DFT results

| Compound | Symmetry | Case | Functional | Theoretical E_gap at the surface [eV] |
|---|---|---|---|---|
| (11-20)-oriented CdAlSbTe surface | R3m, rhombohedral | CdAlSbTe termination above CdAlSbTe | r²SCAN+rVV10 | 1.50 |